## La2Pt4Zn3Al (P-4m2, #115)
DFT (r2SCAN) results
EFG Vzz (La): -2.12 ×10²¹ V/m²
electric field gradient asymmetry η at the lanthanum nucleus: 0.77
size of the La NMR quadrupolar coupling CQ: 10.5 MHz
highest nuclear quadrupole resonance frequency of lanthanum: 2.12 MHz
EFG Vzz (Al): -0.82 ×10²¹ V/m²
electric field gradient asymmetry η at the aluminum nucleus: 0.00

## VMnPd14 (P4/mmm, #123)
DFT (r2SCAN) results
EFG Vzz (V): -0.64 ×10²¹ V/m²
electric field gradient asymmetry η at the vanadium nucleus: 0.00
size of the V NMR quadrupolar coupling CQ: 0.808 MHz
highest nuclear quadrupole resonance frequency of vanadium: 0.173 MHz
EFG Vzz (Mn): -0.20 ×10²¹ V/m²
electric field gradient asymmetry η at the manganese nucleus: 0.00

## SrRhAsF (P4/nmm)
DFT (r2SCAN) results
EFG Vzz (As): -4.40 ×10²¹ V/m²
electric field gradient asymmetry η at the arsenic nucleus: 0.00
size of the As NMR quadrupolar coupling CQ: 33.1 MHz
highest nuclear quadrupole resonance frequency of arsenic: 16.5 MHz
EFG Vzz (F): 0.79 ×10²¹ V/m²
electric field gradient asymmetry η at the fluorine nucleus: 0.00

## Cs2PoOF4 (Cmcm, #63)
DFT (r2SCAN) results
EFG Vzz (F): 7.08 ×10²¹ V/m²
electric field gradient asymmetry η at the fluorine nucleus: 0.31

## YHfCu4 (P4/mmm, #123)
DFT (r2SCAN) results
EFG Vzz (Y): -0.56 ×10²¹ V/m²
electric field gradient asymmetry η at the yttrium nucleus: 0.00
EFG Vzz (Hf): 4.95 ×10²¹ V/m²
electric field gradient asymmetry η at the hafnium nucleus: 0.00
size of the Hf NMR quadrupolar coupling CQ: 404 MHz
highest nuclear quadrupole resonance frequency of hafnium: 86.5 MHz

## Sm3SbO3 (C2/m, #12)
DFT (r2SCAN) results
EFG Vzz (Sb): 3.72 ×10²¹ V/m²
electric field gradient asymmetry η at the antimony nucleus: 0.55
size of the Sb NMR quadrupolar coupling CQ: 48.9 MHz
highest nuclear quadrupole resonance frequency of antimony: 13.9 MHz

## BaCuGaP2 (C2/m, #12)
DFT (r2SCAN) results
EFG Vzz (Ba): 10.8 ×10²¹ V/m²
electric field gradient asymmetry η at the barium nucleus: 0.83
size of the Ba NMR quadrupolar coupling CQ: 61.9 MHz
highest nuclear quadrupole resonance frequency of barium: 34.3 MHz
EFG Vzz (Cu): 2.38 ×10²¹ V/m²
electric field gradient asymmetry η at the copper nucleus: 0.04

## PdZn (C2/m, #12)
DFT (r2SCAN) results
EFG Vzz (Pd): 4.96 ×10²¹ V/m²
electric field gradient asymmetry η at the palladium nucleus: 0.05
size of the Pd NMR quadrupolar coupling CQ: 79.2 MHz
highest nuclear quadrupole resonance frequency of palladium: 23.8 MHz
EFG Vzz (Zn): -2.76 ×10²¹ V/m²
electric field gradient asymmetry η at the zinc nucleus: 0.16

## Rb2Tl3InBr6 (C2/m)
r²SCAN+rVV10 results
EFG Vzz (Rb): -0.39 ×10²¹ V/m²
electric field gradient asymmetry η at the rubidium nucleus: 0.35
size of the Rb NMR quadrupolar coupling CQ: 1.25 MHz
highest nuclear quadrupole resonance frequency of rubidium: 0.635 MHz
EFG Vzz (In): -0.81 ×10²¹ V/m²
electric field gradient asymmetry η at the indium nucleus: 0.20

## LaPd5Ge2 (Immm)
DFT (r2SCAN) results
EFG Vzz (La): -6.21 ×10²¹ V/m²
electric field gradient asymmetry η at the lanthanum nucleus: 0.08
size of the La NMR quadrupolar coupling CQ: 30.9 MHz
highest nuclear quadrupole resonance frequency of lanthanum: 6.63 MHz
EFG Vzz (Ge): 8.07 ×10²¹ V/m²
electric field gradient asymmetry η at the germanium nucleus: 0.28

## TiSi2O6 (Pbca, #61)
DFT (r2SCAN) results
EFG Vzz (Ti): -1.36 ×10²¹ V/m²
electric field gradient asymmetry η at the titanium nucleus: 0.67
size of the Ti NMR quadrupolar coupling CQ: 8.13 MHz
highest nuclear quadrupole resonance frequency of titanium: 1.66 MHz

## Mg6NiIn3 (Pnnm, #58)
DFT (r2SCAN) results
EFG Vzz (Ni): 2.70 ×10²¹ V/m²
electric field gradient asymmetry η at the nickel nucleus: 0.06
size of the Ni NMR quadrupolar coupling CQ: 10.6 MHz
highest nuclear quadrupole resonance frequency of nickel: 5.29 MHz

## layered lithium cobaltate (R-3m, #166)
r²SCAN+U results
EFG Vzz (Li): 0.024 ×10²¹ V/m²
electric field gradient asymmetry η at the lithium nucleus: 0.00
size of the Li NMR quadrupolar coupling CQ: 0.023 MHz
highest nuclear quadrupole resonance frequency of lithium: 0.011 MHz
EFG Vzz (Co): 0.043 ×10²¹ V/m²
electric field gradient asymmetry η at the cobalt nucleus: 0.00

## BaGa2Se2S2 (Cccm, #66)
r²SCAN+rVV10 results
EFG Vzz (Ba): 5.67 ×10²¹ V/m²
electric field gradient asymmetry η at the barium nucleus: 0.72
size of the Ba NMR quadrupolar coupling CQ: 32.3 MHz
highest nuclear quadrupole resonance frequency of barium: 17.5 MHz
EFG Vzz (Ga): -2.22 ×10²¹ V/m²
electric field gradient asymmetry η at the gallium nucleus: 0.80

## La4Ir3Ga (Pmm2, #25)
DFT (r2SCAN) results
EFG Vzz (Ga): 8.47 ×10²¹ V/m²
electric field gradient asymmetry η at the gallium nucleus: 0.19
size of the Ga NMR quadrupolar coupling CQ: 35.0 MHz
highest nuclear quadrupole resonance frequency of gallium: 17.6 MHz

## Mg3AgZn (Cmcm, #63)
DFT (r2SCAN) results
EFG Vzz (Zn): 0.51 ×10²¹ V/m²
electric field gradient asymmetry η at the zinc nucleus: 0.04
size of the Zn NMR quadrupolar coupling CQ: 1.50 MHz
highest nuclear quadrupole resonance frequency of zinc: 0.450 MHz